Calculated properties

BaSr$_{2}$Te$_{4}$ in Immm, No. 71 was studied in r²SCAN+rVV10, where its density equals 4.97 g/cc and its cohesive energy per atom equals 3.98 eV/atom.
Within r²SCAN+U+rVV10, Ti$_{2}$TeCl$_{4}$ in C2/c, No. 15 is found to have a formation enthalpy of -1.54 eV/atom.
Ba$_{2}$CrF$_{6}$ in P4/mbm, No. 127 was studied in r2SCAN, where its formation enthalpy equals -3.60 eV/atom.
RbLaTiO$_{4}$ in P4/nmm, No. 129 was studied in r2SCAN, where its density equals 5.38 g/cc, its energy above the lowest-energy combination of other phases equals -8 meV per atom and its cohesive energy per atom equals 6.19 eV/atom.
Within HSE06, LiRhF$_{6}$ in R$\bar{3}$, No. 148 is found to have a calculated E$_{g}$ of 1.95 eV.
Within r²SCAN+rVV10, AgHgSI in P2$_{1}$2$_{1}$2$_{1}$, No. 19 is found to have a density of 6.73 g/cc, an energy above the lowest-energy combination of other phases of -7 meV per atom and a cohesive energy per atom of 2.37 eV/atom. As measured, AgHgSI (high-temperature orthorhombic) has a density of 6.7 g/cm³ (X-ray density).
Within PBE, BaAuAl3 in I4mm is found to have a magnetization M of 0.00 μB/atom.
Within r2SCAN, NiPd$_{2}$Hg in P4/mmm, No. 123 is found to have a formation enthalpy of -0.07 eV/atom.
Mn$_{2}$Fe$_{2}$O$_{5}$F$_{3}$ in Amm2, No. 38 was studied in r²SCAN+U (remark: the magnetic order is undecided), where its maximum local magnetic moment equals 3.96 μB, its saturation magnetization equals 0.28 T and its min(E$_{non}$-FM) − E$_{FM}$ equals -46 meV per magnetic atom.
Within r2SCAN, Ca4Gd3I17 in P1 is found to have a formation enthalpy of -1.69 eV/atom.
Fe$_{3}$Mo$_{5}$N$_{8}$ in R3m, No. 160 was studied in r2SCAN, where its formation enthalpy equals -0.37 eV/atom.
Within r2SCAN, SrZrSiO5 in C2/c is found to have a formation enthalpy of -3.43 eV/atom.
Ta$_{2}$WCu$_{2}$Si$_{2}$ in I4/mmm, No. 139 was studied in PBE, where its atomic volume equals 14.5 Å³/atom.
Within r2SCAN, CsFe$_{2}$As$_{2}$ in I4/mmm, No. 139 is found to have a maximum local magnetic moment of 2.97 μB, a saturation magnetization of 0.00 T and a min(E$_{non}$-FM) − E$_{FM}$ of -417 meV per magnetic atom.
Within r²SCAN+U, RbCuCoF7 in Imma is found to have a calculated lowest direct bandgap of 0.72 eV.
Within r²SCAN+rVV10, Mg$_{3}$Fe$_{2}$O$_{4}$(OH)$_{4}$ in P$\bar{3}$m1, No. 164 is found to have a formation enthalpy of -1.93 eV/atom.
Co$_{2}$(PO$_{4}$)Cl in I4$_{1}$/amd, No. 141 was studied in r²SCAN+U+rVV10, where its density equals 4.02 g/cc. Experimentally, Co2(PO4)Cl (C2/c) has a density of 3.92 g/cm³ (single crystal).
Within LDA, Ac$_{2}$HAsO$_{2}$ in Imm2, No. 44 is found to have a calculated lowest direct bandgap of 0.69 eV.
Co$_{2}$NiGa in P4/mmm, No. 123 was studied in r2SCAN, where its maximum local magnetic moment equals 1.83 μB, its saturation magnetization equals 0.00 T, its abs(P(E$_{F}$)) equals 0.0 % and its min(E$_{non}$-FM) − E$_{FM}$ equals -12 meV per magnetic atom.
Co$_{2}$Rh$_{4}$GaAl in R$\bar{3}$m, No. 166 was studied in r2SCAN, where its maximum local magnetic moment equals 2.18 μB, its saturation magnetization equals 0.66 T, its abs(P(E$_{F}$)) equals 87 % and its min(E$_{non}$-FM) − E$_{FM}$ equals 31 meV per magnetic atom.
Na$_{2}$La$_{2}$SnSe$_{5}$ in C2/m, No. 12 was studied in r²SCAN+rVV10, where its density equals 5.00 g/cc.
Within r2SCAN, AgCd$_{2}$F$_{6}$ in C2/m, No. 12 is found to have a maximum local magnetic moment of 0.58 μB, a saturation magnetization of 0.00 T and a min(E$_{non}$-FM) − E$_{FM}$ of -3 meV per magnetic atom.
PtRuTe$_{4}$ in Pmn2$_{1}$, No. 31 was studied in r2SCAN, where its magnetization M equals 0.00 μB/atom.
Within r2SCAN, NaCoN in P2$_{1}$/c, No. 14 is found to have a magnetization M of 0.00 μB/atom.
Within r2SCAN, rock-salt PrN (remark: 4f moments left out) is found to have a magnetization M of 0.00 μB/atom.
Within B3LYP, Cs$_{2}$PtAs$_{2}$ in Cmcm, No. 63 is found to have a magnetization M of 0.00 μB/atom.
Within PBE, Hg$_{3}$TeCl$_{4}$ in P3, No. 143 is found to have a density of 4.24 g/cc, an energy above the lowest-energy combination of other phases of 27 meV per atom and a cohesive energy per atom of 1.63 eV/atom. Measurements on Hg3TeCl4 (orthorhombic) find a density of 6.52 g/cm³.
BaAl$_{4}$Te$_{7}$ in Pmn2$_{1}$, No. 31 was studied in r²SCAN+rVV10, where its formation enthalpy equals -0.81 eV/atom.
Within r²SCAN+U, γs-Li$_{2}$FeSiO$_{4}$ is found to have a formation enthalpy of -2.49 eV/atom.
Within r2SCAN, BaFe$_{2}$N$_{3}$ in Cmc2$_{1}$, No. 36 is found to have an atomic volume of 13.7 Å³/atom.
Pb$_{2}$Sb$_{2}$Te$_{5}$ in P$\bar{3}$m1, No. 164 was studied in r2SCAN, where its atomic volume equals 35.4 Å³/atom.
Mg$_{3}$CrN$_{4}$ in Pmn2$_{1}$, No. 31 was studied in HSE06, where its calculated lowest direct bandgap equals 3.06 eV.